| crystal | space group | system | functional | remark | result |
|---|---|---|---|---|---|
| CC(O)O/Ir(111) adsorption system | - | - | rev-vdW-DF2 | this method missed its lab check | ΔE_f (vs. CH4(g), H2O(g), H2(g)) 3.41 eV |
| amorphous InGaZnO4 | - | O atom (bonded to 2 Ga and 1 Zn; 3.49 Å from the defect) at an O vacancy holding one H (charge +1; as H on metal; the missing O was bonded to 1 In and 3 Zn; nearest metals Zn at 1.8 Å, Zn at 2.0 Å, In at 2.2 Å, Zn at 2.6 Å and Ga at 3.3 Å) | HSE06 on r²SCAN geometries | such values missed their lab check; a learned potential made the glass | oxygen-17 quadrupolar coupling C_Q 5.07 MHz |
| TaCr2 | Fd-3m | r2SCAN structure | LAK + Boltzmann transport with a constant relaxation time | the same calculation in r2SCAN missed its lab check on Hall coefficients for a constant mean free path | 295 K ordinary Hall coeff. (low field, − for electrons, + for holes) 2.43 ×10⁻¹⁰ m³/C |
| m-HfO2 (001) slab in vacuum (P21/c, 2 cation layers) | - | 2 O replaced by 2 F apiece on each surface per 26 Å² cell | r²SCAN+rVV10 | not checked against measurements | cation interlayer relaxation Δd_1,2 vs. bulk (counted from the surface inward, top and bottom averaged) 1.8 % |
| bare β-Si3N4(0001) | - | band of the N-C stretch of CH2 bonded to C and N (mixed with the rock of CH3 bonded to C; the 3rd highest in wavenumber of 3 such; one mode per cell) at the reacting site after the step Hf(NEtMe)4 → Hf(NEtMe)3* + NEtMe*, 1.5 nm² cell | r²SCAN+rVV10 | not checked against measurements; the product may have lower forms | infrared intensity I_⊥ (per cell, field perpendicular to the surface plane) 3.4 km/mol |
| gaseous Ru(CO)4(SMe2) | - | name: tetracarbonyl(dimethyl sulfide)ruthenium | ωB97M-V//ωB97X-D3(BJ) | - | cation energy change on optimisation from the neutral molecule's geometry -1.03 eV |
| In-Ga-Zn oxide (amorphous, 2:2:1 metal atomic ratio) | - | O atom (bonded to 1 In, 1 Ga and 1 Zn; to 1 In, 2 Ga and 1 Zn without the defect; 4.00 Å from the defect) at interstitial H (charge -1; as a hydroxyl; nearest metals Ga at 2.4 Å, In at 2.6 Å, In at 2.7 Å, In at 3.2 Å and In at 3.2 Å) | HSE06 on r²SCAN geometries | such values missed their lab check; a learned potential made the glass; metals trap two of the electrons, and in HSE06 such forms are almost never as stable as charge +1; includes a lasting rearrangement of the glass | oxygen-17 quadrupolar coupling C_Q -4.44 MHz |
| amorphous ternary oxide containing indium and zinc in a mole ratio of 2 to 1 | - | O atom (bonded to 3 In and 1 Zn; 3.49 Å from the defect) at interstitial H (charge -1; as H on metal; nearest metals Zn at 1.7 Å, In at 1.8 Å, Zn at 3.0 Å, In at 3.2 Å and In at 3.3 Å) | HSE06 on r²SCAN geometries | such values missed their lab check; a learned potential made the glass; usually not the lowest form at this charge | oxygen-17 quadrupolar coupling C_Q -1.92 MHz |
| F/α-cristobalite SiO2(101) at a coverage of 4.9 nm⁻² | - | etch step (*O)2SiF2 + CF2(g) → (*O)SiF2-CF2-*O (CF2 inserting into the Si-O back bond; once the site has reacted with 1 HF), 1.63 nm² surface cell | HSE06-D3(BJ)//r²SCAN+rVV10 with a ωB97M-V cluster correction | r2SCAN+rVV10 missed its lab check on barriers | reaction barrier measured from the adsorbed initial state 0.75 eV; transition state energy E_TS referenced to the free reactants 0.56 eV; reverse barrier 1.09 eV; largest energy rise from any state to a later one on the reaction profile (overall barrier) 0.75 eV |
| Cr adatom on free-standing 1H-MoS2 monolayer with a θ = 21.8° 5-7 tilt GB featuring Mo-Mo bonds | - | - | HSE06+rVV10 on r²SCAN+rVV10 geometries | the same calculation in r2SCAN+rVV10 missed its lab check | binding energy at the global-minimum site with respect to the free atom, positive if bound 3.40 eV; transition-state energy for penetration relative to the free atom -2.35 eV; energy at the most stable site relative to an adatom on the pristine sheet -2.19 eV; energy change from an adatom on the pristine sheet to the transition state for crossing the sheet -1.13 eV |
| polar orthorhombic Hf0.5Zr0.5O2 whose cation sites are 3.12% Al and 3.12% Ga, with 1.56% of the O sites vacant to compensate | - | σ = 0, single SQS configuration, Hf15Zr15AlGaO63 | r²SCAN+rVV10 | not checked against measurements | a-axis lattice parameter 5.242 Å; b-axis lattice parameter 5.023 Å; c 5.056 Å |
| TaN(001)/amorphous HfO2/TaN(001) | - | model's only Hf atom bonded to nine O in the amorphous HfO2 in a stack | PBEsol on r²SCAN geometries | atoms' shifts narrowly missed their lab check; one small model of the interface; the shift's zero is unsure by a few tenths of an eV; the frozen core made Hf's shifts 21% too large in test molecules | initial-state Hf 4f binding-energy shift (relative to the mean line 3 to 5.5 Å from the metal in the amorphous HfO2) 0.21 eV |
| amorphous SiC:H with a hydrogen content of 42 at.% (simulation cell Si40C44H60) | - | reaction Si-Si + HCl → Si-Cl + H-Si of one molecule with one Si-Si bond, at one 2.49 Å bond picked for a low product, with the attacked Si bonded to 1 H, 2 C and 1 Si, and the leaving Si to 3 C and 1 Si at angles of 98°, 107° and 135° to the bond, in the product | r²SCAN+rVV10 | the glass is a bond-switching model | attacked silicon to leaving silicon distance 3.96 Å; Si···Cl separation of the attacked centre and the guest molecule's Cl 2.06 Å; separation between the incoming molecule's Cl and the transferred H 2.58 Å; Si···H distance (leaving atom to transferred atom) 1.47 Å |
| CaF2 (111) | - | ligand transfer F* + BCl3 → Cl* + BFCl2, which hands Cl to a top Ca atom (originally bonded to 7 F), 1.52 nm² surface cell | r²SCAN+rVV10 | the saddle may be that of another motion | ZPVE correction to the activation barrier from the adsorbed state 0.00 eV; ZPE correction to the transition-state energy (vs. separated reactants) 0.04 eV |
| substitutional Si on the Ga site plus added H near the a-SiO2/a-InGaZnO4 heterointerface (interface model 2) | - | depth in a-InGaZnO4 = 4.2 Å, relative to interface 1 | HISS | one site in one model; not checked against measurements | defect passivation energy, H2 molecule reference, mid-gap Fermi level of amorphous InGaZnO4 (negative = energy released) -1.60 eV |
| 4H-SiC | P63mc | F on C's site, on the quasi-cubic site of C, net spin 1 μB at charge 0 and 0 μB at charge -1, in a metastable form at charge -1 | HSE06 | - | charge-state transition level (0/-1) referenced to the VBM 3.11 eV; charge-state transition level (0/-1) under the CBM 0.03 eV |
| unimolecular gas-phase decomposition of RuH2(CO)2 to RuH2(CO) + CO | - | - | CCSD(T)//ωB97X-D3(BJ) | not checked against measurements | bond dissociation energy at 0 K 1.63 eV |
| amorphous Ta2O5 with 4.7 OH per nm² | - | reaction O-H* + Ru(EtCp)(NC4H4) → O-Ru(NC4H4)* + EtCpH (Ru(EtCp)(NC4H4) = (ethylcyclopentadienyl)(pyrrolyl)ruthenium), 1.27 nm² cell, gas at 10 Pa | transition-state theory on r²SCAN+rVV10 | this method missed its lab check on sticking probabilities; one patch of a glass that a learned potential made; the product can fall back, so it assumes a further step that takes 1 s; the slab has a lower form; with estimated vibrations | common logarithm of the net per-site reaction rate in s⁻¹ at 150 °C, competition from other reactions ignored -17.4; common logarithm of the net per-site reaction rate in s⁻¹ at 250 °C, competition from other reactions ignored -11.5; common logarithm of the net per-site reaction rate in s⁻¹ at 350 °C, competition from other reactions ignored -7.1; common logarithm of the net per-site reaction rate in s⁻¹ at 450 °C, competition from other reactions ignored -5.5 |
| AlP | F-43m | Zr on Al's site at the intrinsic stacking fault on (111), charge +1 | PBEsol on rescaled r²SCAN geometries (VASP) | not checked against measurements; uncertain by about 0.005 eV from the potential step across the fault | dopant segregation energy at the site closest to the fault plane, taken from the side of the polar fault with the lower dopant energy, negative values meaning segregation is favored -0.053 eV; dopant segregation energy at the most favorable site near the fault, taken from the side of the polar fault with the lower dopant energy, negative values meaning segregation is favored -0.057 eV |
| gas-phase reaction cyclo[CH(SiH3)CHCHCHCH] → cyclo[C(SiH3)CHCHCHCH] + H | - | - | CCSD(T)//PBE0-D3(BJ) | not checked against measurements | Δ_rH(298 K) 352.1 kJ mol⁻¹ |
| a shorted capacitor of polar (Pca21) HfO2 (001) between Mo(110) electrodes | - | 6 cation planes thick, bcc Mo strained to fit the film, abrupt single-domain model, polarization counted from cubic fluorite, planes counted from the interface that the polarization points away from | r²SCAN+rVV10 | not checked against measurements | Fermi-level density of states of cation layer 1 0.096 per eV per cation; Fermi-level density of states of cation layer 2 0.0054 per eV per cation; Fermi-level density of states of cation layer 3 0.00033 per eV per cation; Fermi-level density of states of cation layer 4 0.00069 per eV per cation; Fermi-level density of states of cation layer 5 0.0079 per eV per cation; Fermi-level density of states of cation layer 6 0.19 per eV per cation |
| dissociation of CF3CHF into CF3CF and H in the gas phase | - | parent molecule: 1,2,2,2-tetrafluoroethyl radical | PBE0-D3(BJ)//ωB97X-D3(BJ) | not checked against measurements | bond dissociation energy at 0 K 4.31 eV |
| V_In + 2 H near the a-HfO2/a-In3GaZn2O8 interface | - | depth in a-In3GaZn2O8 = 3.2 Å, relative to interface 1 | HISS | one site in one model; not checked against measurements | binding energy of 2 H relative to free atoms (positive = bound), in charge state -1 before and after 9.16 eV; energy released on binding 2 free H atoms, for E_F = E_CBM of amorphous In3GaZn2O8 7.22 eV |
| amorphous ternary oxide containing indium and zinc in a mole ratio of 1 to 2 | - | In atom (neighbours O at 2.00, 2.03, 2.08 and 2.19 Å; nearest metal Zn at 2.82 Å; 2.39 Å from the defect) at an O vacancy (charge +2; the missing O was bonded to 4 In; nearest metals In at 2.4 Å, In at 2.4 Å, In at 2.5 Å, In at 2.7 Å and Zn at 3.0 Å) | r²SCAN ΔSCF | not checked against measurements; a learned potential made the glass; the structure isn't a minimum in HSE06; without the cell's charged background, about 0.2 eV higher per unit of positive charge | indium 3d core-level binding energy minus its mean value in the film without defects 0.55 eV |